1. baddeleyite-type hafnium oxide, Ca-Cu pair (Ca_Hf–Cuᵢ), charge +2, spin 1/2, about C1 symmetry, nucleus: O with 3 Hf at 2.12 to 2.16 Å and 1 O at 2.30 Å, 2.3 Å from the atom with the most spin: HSE06 oxygen-17 hyperfine interaction tensor eigenvalue closest to zero 9.67 MHz, intermediate-magnitude principal value of the ¹⁷O hyperfine tensor 10.7 MHz, ¹⁷O HFC principal value A_ii (greatest in magnitude) -198 MHz, core contribution to the ¹⁷O Fermi contact term 59.3 MHz